PbPtF6 (R-3m): calculated and measured properties

### Lattice constant a
| source | value | notes |
|---|---|---|
| DFT (r2SCAN) | 7.284 Å | calculated |
| hybrid DFT (HSE06) | 7.364 Å | calculated |
| DFT (PBEsol) | 7.288 Å | calculated |
| DFT (PBE) | 7.462 Å | calculated |
| experiment | 7.23 Å | BaGeF6 type, powder |

### Density
| source | value | notes |
|---|---|---|
| hybrid DFT (HSE06) | 7.66 g/cm³ | calculated |
| DFT (r2SCAN) | 7.87 g/cm³ | calculated |
| DFT (PBE) | 7.4 g/cm³ | calculated |
| DFT (PBEsol) | 7.922 g/cm³ | calculated |
| r2SCAN+rVV10 | 8.03 g/cm³ | calculated |
| experiment | 7.98 g/cm³ | BaGeF6 type, powder |

### Lattice constant c
| source | value | notes |
|---|---|---|
| DFT (r2SCAN) | 7.107 Å | calculated |
| hybrid DFT (HSE06) | 7.137 Å | calculated |
| DFT (PBEsol) | 7.058 Å | calculated |
| DFT (PBE) | 7.167 Å | calculated |
| experiment | 7.07 Å | BaGeF6 type, powder |